DFT results

Crystal, Case, Method, Remark, Result
amorphous Ga-Zn oxide (Ga:Zn = 5:1), "O atom (bonded to 2 Ga and 2 Zn; to 2 Ga and 1 Zn without the defect; 3.17 Å from the defect) at an O vacancy with one H 3.9 Å away (charge +1; as H on metal; the missing O was bonded to 3 Ga; the metals nearest to the vacant site are Ga at 1.8 Å, Ga at 2.1 Å, Ga at 2.4 Å, Ga at 2.9 Å and Ga at 3.2 Å)", HSE06 on r²SCAN geometries, such values missed their lab check; a learned potential made the glass, C_Q(¹⁷O) 3.82 MHz
amorphous In2O3, "O atom (bonded to 4 In at 2.19 to 2.27 Å), defect-free, quenched sample 5", HSE06 on r²SCAN geometries, such values missed their lab check; a learned potential made the glass, C_Q(¹⁷O) 0.78 MHz
a-In-Zn-O (cation ratio In:Zn = 5:1), "O atom (bonded to 4 In; 3.75 Å from the defect) at an O vacancy holding two H (charge 0; as two H on metals; the missing O was bonded to 2 In and 1 Zn; nearest metals Zn at 2.0 Å, In at 2.2 Å, In at 2.5 Å, Zn at 2.7 Å and In at 3.5 Å)", LAK on r²SCAN geometries, "such values missed their lab check; a learned potential made the glass; includes a lasting rearrangement of the glass; the sign means little, as η is near 1", C_Q(¹⁷O) -2.38 MHz
a-Ga-Zn-O (cation ratio Ga:Zn = 1:2), "O atom (bonded to 1 Ga and 2 Zn; 2.96 Å from the defect) at interstitial H (charge -1; as H on metal; nearest metals Zn at 1.6 Å, Zn at 1.7 Å, Ga at 2.7 Å, Zn at 3.0 Å and Ga at 3.5 Å)", DFT (r2SCAN), such values missed their lab check; a learned potential made the glass; usually not the lowest form at this charge; includes a lasting rearrangement of the glass, C_Q(¹⁷O) 4.84 MHz; EFG asymmetry parameter η 0.62
a-In-Ga-O (cation ratio In:Ga = 1:5), "O atom (bonded to 3 Ga; 3.01 Å from the defect) at interstitial H (charge +1; as a hydroxyl; nearest metals Ga at 2.2 Å, Ga at 2.5 Å, In at 2.6 Å, Ga at 2.8 Å and Ga at 3.0 Å)", DFT (r2SCAN), such values missed their lab check; a learned potential made the glass, C_Q(¹⁷O) 4.30 MHz; EFG asymmetry parameter η 0.21
a-In-Ga-O (cation ratio In:Ga = 2:1), "O atom (bonded to 2 In and 2 Ga at 1.95 to 2.31 Å), no defects, quench #5", DFT (r2SCAN), such values missed their lab check; a learned potential made the glass, C_Q(¹⁷O) 3.11 MHz; EFG asymmetry parameter η 0.63
a-In-Zn-O (cation ratio In:Zn = 2:1), "O atom (bonded to 3 In and 1 Zn; 2.58 Å from the defect) at interstitial H (charge -1; as a hydroxyl; nearest metals Zn at 2.5 Å, Zn at 2.6 Å, In at 2.7 Å, In at 2.8 Å and In at 2.9 Å)", LAK on r²SCAN geometries, "such values missed their lab check; a learned potential made the glass; metals trap two of the electrons, and in HSE06 such forms are almost never as stable as charge +1; includes a lasting rearrangement of the glass", C_Q(¹⁷O) 3.19 MHz
"amorphous mixed oxide of indium, gallium and zinc in the atomic proportions 1:2:1", "O atom (bonded to 2 In and 1 Zn at 1.97 to 2.12 Å), no defects, quench #7", HSE06 on r²SCAN geometries, such values missed their lab check; a learned potential made the glass, C_Q(¹⁷O) -3.95 MHz
a-Ga-Zn-O (cation ratio Ga:Zn = 1:5), "O atom (bonded to 2 Ga and 1 Zn at 1.84 to 2.08 Å), no defects, quench #4", HSE06 on r²SCAN geometries, such values missed their lab check; a learned potential made the glass, C_Q(¹⁷O) -3.69 MHz
"amorphous mixed oxide of indium, gallium and zinc in the atomic proportions 1:1:2", "O atom (bonded to 4 Zn; 2.88 Å from the defect) at interstitial H (charge -1; as a hydroxyl; nearest metals Zn at 2.4 Å, Zn at 2.5 Å, Zn at 2.6 Å, Zn at 2.7 Å and In at 2.8 Å)", LAK on r²SCAN geometries, "such values missed their lab check; a learned potential made the glass; it may ionize in a larger cell; metals trap two of the electrons, and in HSE06 such forms are almost never as stable as charge +1", C_Q(¹⁷O) 1.19 MHz
amorphous In-Zn oxide (In:Zn = 1:2), "O atom (bonded to 4 In; 2.38 Å from the defect) at interstitial H (charge -1; as a hydroxyl; nearest metals In at 2.5 Å, In at 2.6 Å, In at 2.8 Å, In at 2.9 Å and In at 3.3 Å)", HSE06 on r²SCAN geometries, "such values missed their lab check; a learned potential made the glass; metals trap two of the electrons, and in HSE06 such forms are almost never as stable as charge +1; includes a lasting rearrangement of the glass", C_Q(¹⁷O) 1.93 MHz
"amorphous mixed oxide of indium, gallium and zinc in the atomic proportions 2:3:1", "O atom (bonded to 1 In and 2 Ga; 2.43 Å from the defect) at interstitial H (charge -1; as H on metal; nearest metals Ga at 1.7 Å, In at 1.9 Å, Ga at 2.8 Å, Ga at 3.0 Å and Ga at 3.0 Å)", LAK on r²SCAN geometries, such values missed their lab check; a learned potential made the glass; usually not the lowest form at this charge, C_Q(¹⁷O) 6.14 MHz
"amorphous mixed oxide of indium, gallium and zinc in the atomic proportions 3:1:1", "O atom (bonded to 1 In and 2 Ga at 1.82 to 2.08 Å), no defects, quench #8", DFT (r2SCAN), such values missed their lab check; a learned potential made the glass, C_Q(¹⁷O) 5.79 MHz; EFG asymmetry parameter η 0.48
a-In-Zn-O (cation ratio In:Zn = 1:1), "O atom (bonded to 1 In and 3 Zn; 3.75 Å from the defect) at interstitial H (charge +1; as a hydroxyl; nearest metals Zn at 2.5 Å, Zn at 2.6 Å, Zn at 2.6 Å, In at 2.6 Å and In at 2.8 Å)", HSE06 on r²SCAN geometries, "such values missed their lab check; a learned potential made the glass; the sign means little, as η is near 1", C_Q(¹⁷O) 1.85 MHz
a-In-Ga-O (cation ratio In:Ga = 1:2), "O atom (neighbours Ga at 1.87 Å (which has 5 O), Ga at 2.10 Å (5 O), In at 2.14 Å (6 O), In at 2.26 Å (5 O); 2.49 Å from the defect) at an O vacancy with one H 2.3 Å away (charge -1; as H on metal; the missing O was bonded to 1 In and 3 Ga; the metals nearest to the vacant site are Ga at 1.6 Å, Ga at 1.7 Å, Ga at 2.3 Å, In at 2.7 Å and Ga at 3.3 Å)", HSE06 on r²SCAN geometries, "such values missed their lab check; a learned potential made the glass; metals trap two of the electrons, and in HSE06 such forms are almost never as stable as charge +1", C_Q(¹⁷O) -2.58 MHz; EFG asymmetry parameter η 0.15
"amorphous mixed oxide of indium, gallium and zinc in the atomic proportions 1:3:6", "O atom (bonded to 1 Ga and 3 Zn; 2.59 Å from the defect) at an O vacancy holding one H (charge -1; as H on metal; the missing O was bonded to 1 In, 1 Ga and 2 Zn; nearest metals Zn at 1.9 Å, Zn at 2.0 Å, Ga at 2.0 Å, In at 2.2 Å and Zn at 2.8 Å)", LAK on r²SCAN geometries, "such values missed their lab check; a learned potential made the glass; it may ionize in a larger cell; metals trap two of the electrons, and in HSE06 such forms are almost never as stable as charge +1", C_Q(¹⁷O) -1.68 MHz
amorphous Ga-Zn oxide (Ga:Zn = 2:1), "O atom (bonded to 2 Ga and 1 Zn; 2.92 Å from the defect) at an O vacancy holding one H (charge -1; as H on metal; the missing O was bonded to 2 Ga and 1 Zn; nearest metals Ga at 1.4 Å, Zn at 1.8 Å, Ga at 2.2 Å, Ga at 3.1 Å and Ga at 3.2 Å)", HSE06 on r²SCAN geometries, such values missed their lab check; a learned potential made the glass; metals trap two of the electrons, C_Q(¹⁷O) 5.46 MHz
a-In-Ga-O (cation ratio In:Ga = 1:1), "O atom (neighbours Ga at 1.89 Å (which has 4 O), Ga at 1.92 Å (4 O), Ga at 1.97 Å (5 O); 2.43 Å from the defect) at an O vacancy holding one H (charge +1; as H on metal; the missing O was bonded to 3 Ga; nearest metals Ga at 1.7 Å, Ga at 2.0 Å, Ga at 2.3 Å, Ga at 3.3 Å and In at 3.5 Å)", HSE06 on r²SCAN geometries, such values missed their lab check; a learned potential made the glass, C_Q(¹⁷O) 4.78 MHz; EFG asymmetry parameter η 0.48
"amorphous mixed oxide of indium, gallium and zinc in the atomic proportions 3:1:2", "O atom (bonded to 2 In, 1 Ga and 1 Zn; 3.43 Å from the defect) at an O vacancy holding two H (charge +2; as one H on metal and a hydroxyl; the missing O was bonded to 4 In; nearest metals In at 2.1 Å, In at 2.3 Å, In at 2.3 Å, In at 2.6 Å and Ga at 3.5 Å)", LAK on r²SCAN geometries, such values missed their lab check; a learned potential made the glass, C_Q(¹⁷O) 2.20 MHz
amorphous In-Zn oxide (In:Zn = 1:5), "O atom (bonded to 1 In and 3 Zn at 1.98 to 2.13 Å) (the lower in coupling of 2 such), defect-free, quenched sample 6", DFT (r2SCAN), "such values missed their lab check; a learned potential made the glass; the sign means little, as η is near 1", C_Q(¹⁷O) 1.04 MHz; EFG asymmetry parameter η 0.94
"amorphous mixed oxide of indium, gallium and zinc in the atomic proportions 2:1:2", "O atom (bonded to 3 In and 1 Zn; 3.72 Å from the defect) at an O vacancy holding one H (charge +1; as H on metal; the missing O was bonded to 3 In and 1 Zn; nearest metals In at 1.8 Å, Zn at 2.0 Å, In at 2.2 Å, Ga at 3.5 Å and Zn at 3.7 Å)", HSE06 on r²SCAN geometries, "such values missed their lab check; a learned potential made the glass; includes a lasting rearrangement of the glass; the sign means little, as η is near 1", C_Q(¹⁷O) -1.70 MHz
low-density amorphous InGaZnO₄ (5.24 g/cm³), "O atom (bonded to 2 In and 1 Ga; 2.94 Å from the defect) at an O vacancy with one H 2.3 Å away (charge +1; as H on metal; the missing O was bonded to 1 In, 1 Ga and 1 Zn; the metals nearest to the vacant site are In at 2.1 Å, Zn at 2.4 Å, Ga at 3.3 Å, In at 3.5 Å and Zn at 3.7 Å)", DFT (r2SCAN), such values missed their lab check; a learned potential made the glass; includes a lasting rearrangement of the glass, C_Q(¹⁷O) 5.38 MHz; EFG asymmetry parameter η 0.72
amorphous Ga₂O₃, "O atom (bonded to 3 Ga; 2.79 Å from the defect) at an O vacancy (charge +2; the missing O was bonded to 3 Ga; nearest metals Ga at 1.8 Å, Ga at 2.5 Å, Ga at 2.5 Å, Ga at 2.5 Å and Ga at 3.1 Å)", HSE06 on r²SCAN geometries, such values missed their lab check; a learned potential made the glass; includes a lasting rearrangement of the glass, C_Q(¹⁷O) 5.66 MHz
a-Ga-Zn-O (cation ratio Ga:Zn = 1:1), "O atom (bonded to 2 Ga and 1 Zn; 3.57 Å from the defect) at an O vacancy (charge 0; the missing O was bonded to 1 Ga and 2 Zn; nearest metals Zn at 1.4 Å, Ga at 1.7 Å, Zn at 1.9 Å, Ga at 3.1 Å and Ga at 3.4 Å)", LAK on r²SCAN geometries, such values missed their lab check; a learned potential made the glass, C_Q(¹⁷O) 4.00 MHz
"amorphous mixed oxide of indium, gallium and zinc in the atomic proportions 1:4:1", "O atom (bonded to 3 Ga; 2.67 Å from the defect) at interstitial H (charge +1; as a hydroxyl; nearest metals Ga at 2.3 Å, In at 2.8 Å, Ga at 3.0 Å, Zn at 3.1 Å and Ga at 3.2 Å)", LAK on r²SCAN geometries, such values missed their lab check; a learned potential made the glass; includes a lasting rearrangement of the glass, C_Q(¹⁷O) 5.31 MHz
"amorphous mixed oxide of indium, gallium and zinc in the atomic proportions 4:1:1", "O atom (bonded to 4 In; to 3 In without the defect; 3.82 Å from the defect) at interstitial H (charge +1; as a hydroxyl; nearest metals Ga at 2.3 Å, Ga at 2.6 Å, In at 2.7 Å, Zn at 3.2 Å and In at 3.2 Å)", LAK on r²SCAN geometries, such values missed their lab check; a learned potential made the glass, C_Q(¹⁷O) 2.60 MHz
amorphous In-Ga-Zn oxide (In:Ga:Zn = 10:1:1), "O atom (bonded to 4 In at 2.17 to 2.28 Å), defect-free, quenched sample 6", DFT (r2SCAN), such values missed their lab check; a learned potential made the glass, C_Q(¹⁷O) -2.01 MHz; EFG asymmetry parameter η 0.71
amorphous In-Ga oxide (In:Ga = 3:1), "O atom (bonded to 2 In and 2 Ga; 3.20 Å from the defect) at an O vacancy holding two H (charge 0; as two H on metals; the missing O was bonded to 3 In and 1 Ga; nearest metals In at 2.1 Å, Ga at 2.2 Å, In at 2.3 Å, In at 2.4 Å and In at 3.3 Å)", DFT (r2SCAN), such values missed their lab check; a learned potential made the glass, C_Q(¹⁷O) 1.11 MHz; EFG asymmetry parameter η 0.82
"amorphous mixed oxide of indium, gallium and zinc in the atomic proportions 5:1:6", "O atom (bonded to 2 In and 2 Zn at 1.98 to 2.52 Å), no defects, quench #7", HSE06 on r²SCAN geometries, such values missed their lab check; a learned potential made the glass, C_Q(¹⁷O) 3.41 MHz
"amorphous mixed oxide of indium, gallium and zinc in the atomic proportions 2:1:3", "O atom (bonded to 2 In and 1 Ga at 1.84 to 2.17 Å), no defects, quench #3", HSE06 on r²SCAN geometries, such values missed their lab check; a learned potential made the glass, C_Q(¹⁷O) 5.41 MHz
"amorphous mixed oxide of indium, gallium and zinc in the atomic proportions 1:3:2", "O atom (bonded to 1 In and 2 Zn; 3.27 Å from the defect) at an O vacancy (charge +2; the missing O was bonded to 2 In, 1 Ga and 1 Zn; nearest metals Zn at 2.2 Å, In at 2.3 Å, In at 2.3 Å, Ga at 2.9 Å and Ga at 3.2 Å)", LAK on r²SCAN geometries, such values missed their lab check; a learned potential made the glass, C_Q(¹⁷O) 5.50 MHz
a-In-Zn-O (cation ratio In:Zn = 1:3), "O atom (bonded to 4 Zn; 3.98 Å from the defect) at an O vacancy holding one H (charge +1; as H on metal; the missing O was bonded to 3 In and 1 Zn; nearest metals In at 2.0 Å, In at 2.3 Å, Zn at 2.6 Å, In at 2.7 Å and In at 3.6 Å)", HSE06 on r²SCAN geometries, such values missed their lab check; a learned potential made the glass, C_Q(¹⁷O) 2.39 MHz